When the atomic Si adsorbate on the Cu(100) slab (Si coverage 1.7 atoms/nm², lowest-energy site) is calculated with rev-vdW-DF2, the maximum host-atom displacement Δr_max is 0.11 angstrom and the host-lattice strain energy is 0.08 eV.

We ran rev-vdW-DF2 on subsurface interstitial N under the Pt(111) surface (the most weakly bound atom of an adsorbed layer of 10.6 N atoms/nm² (5 per cell), with the others left on the surface, most stable site up to 2.15 Å deep) and found that its max. host atom displacement (combined effect of all N in the cell) is 0.77 angstrom and its host-lattice strain energy per cell due to all N atoms is 2.12 eV.

When the transition state for diffusion of N into the stepped Ir(211) surface (the most weakly bound atom of an adsorbed layer of 5.5 N atoms/nm² (4 per cell), with the others left on the surface, between its most stable site up to 2.15 Å deep and that 2.15 to 4.3 Å deep) is calculated with rev-vdW-DF2, the max. host atom displacement (combined effect of all N in the cell) is 0.57 angstrom and the host-lattice strain energy per cell due to all N atoms is 3.34 eV.

When H absorbed interstitially just under the (10-10) surface of Ru (adsorbate density 10.1 H nm⁻² (7/cell), lowest-energy position of the weakest-bound atom for depths from 2.15 to 4.3 Å, remaining adsorbates on the surface) is calculated with rev-vdW-DF2, the max. host atom displacement (combined effect of all H in the cell) is 0.08 angstrom and the host-lattice strain energy per cell due to all H atoms is 0.22 eV.